crystal  symmetry  system  theory  remark  result
La8P3NS3  R-3m, No. 166  Te-for-P substitution (Te_P), 1/6 substitution  HSE06  -  DOS within ~0.4 eV of EF 0.530 states/eV per atom
TiNbGaAl  Pmmm, No. 47  -  HISS  -  DOS within ~0.4 eV of EF 0.383 states/eV per atom
CaAgCu4  F-43m  Na substituting for Ca, 1 in 4  PBEsol  -  DOS within ~0.4 eV of EF 0.353 states/eV per atom
Fe4Pd5  I4/mmm, No. 139  -  r2SCAN+rVV10  -  DOS within ~0.4 eV of EF 0.819 states/eV per atom; spin polarization near the Fermi level -66.08 %; maximum atom-resolved spin moment 3.292 Bohr magnetons
ScAg8  I4/mmm, No. 139  neutral Ag vacancy (V_Ag) (next to 11 Ag and 1 Sc), 27-atom simulation cell  OFR2  -  DOS within ~0.4 eV of EF 0.477 states/eV per atom
Y3TiFe8  Cm  -  r2SCAN  doubtful  DOS within ~0.4 eV of EF 0.794 states/eV per atom; spin polarization near the Fermi level -56.85 %; maximum atom-resolved spin moment 2.581 Bohr magnetons
Mn2FeAl3  P4/mmm, No. 123  -  HSE06  -  DOS within ~0.4 eV of EF 0.344 states/eV per atom; spin polarization near the Fermi level -30.83 %; maximum atom-resolved spin moment 3.776 Bohr magnetons
Ta5NbC6  P-3m1, No. 164  neutral Nb vacancy (V_Nb), 48-atom simulation cell  r2SCAN+SOC  -  DOS within ~0.4 eV of EF 0.289 states/eV per atom
Y8As3Te4S  R-3m  Cl substituting for Te (site 2 of 2), 12.5% Cl  r2SCAN  -  DOS within ~0.4 eV of EF 0.380 states/eV per atom
Mg2PdAu4Zn  P4/mmm, No. 123  Hg-for-Au substitution (Hg_Au), 1/16 substitution  PBEsol  -  DOS within ~0.4 eV of EF 0.300 states/eV per atom
Cu7BiO12  Im-3  neutral Bi-on-Cu antisite (4-fold site), 40-atom cell  r2SCAN+SOC  -  DOS within ~0.4 eV of EF 0.350 states/eV per atom
Cu4GaGe  Imma, No. 74  Pt-for-Cu substitution (Pt_Cu) (next to 7 Cu, 4 Ga and 1 Ge), 6.25% Pt substitution  r2SCAN  doubtful: the cells may differ in a second way, such as a distortion that only some of them made, so their differences needn't come from the stated change  DOS within ~0.4 eV of EF 0.226 states/eV per atom